First-principles data

With DFT (PBEsol), we obtain for ZnMg₅O₆ in P-3m1 ((0001) in-plane biaxial strain of +0.75%) a lowest optical phonon at the zone centre (negative if imaginary) of 100.2 cm⁻¹, a mean lattice thermal conductivity at 300 K of 12.79 W/(m K), a lattice thermal conductivity across the c axis at 300 K of 15.35 W/(m K), a lattice thermal conductivity along the c axis at 300 K of 7.671 W/(m K) and a mean lattice thermal conductivity at 300 K with a single isotope of each element of 13.39 W/(m K).

Calculations on Y2Ru2Zn in Immm with HSEsol (remark: without LO-TO splitting) yield a highest zone-center phonon of 216 cm-1.

With MACE-MPA-0 (machine-learned potential), we obtain for Pt2CuAl5 in Pm (remark: doubtful: it relaxed to a cell whose proportions differ from the given one's by over 8%; without LO-TO splitting) a highest zone-center phonon of 377 cm-1.

With rev-vdW-DF2, we obtain for Ag₄NaCl₅ in I4/mmm a hole mass (harmonic mean over directions) of 0.828 m_e.

With HSE06+D3(BJ), we obtain for SbI₃Br₂Cl₆ in P-1 (under an applied pressure of 6 GPa) a calculated band gap of 1.90 eV.

With r2SCAN meta-GGA, we obtain for Nb2CoNi3Si4 in C222 a magnetic moment of 0.13 μB/atom.

With PET-MAD-S 1.6 (machine-learned potential), we obtain for MgInAlSe4 in I-4 an elastic constant C44 of 28.12 GPa, a Poisson's ratio (Hill average) of 0.273, a longitudinal speed of sound in a polycrystal of 3.722 km/s, a transverse speed of sound in a polycrystal of 2.080 km/s and an elastic Debye temperature of 228.7 K.

Calculations on CdGaZn₂Li in I-4m2 with AM05 yield a formation energy of 0.05 eV/atom.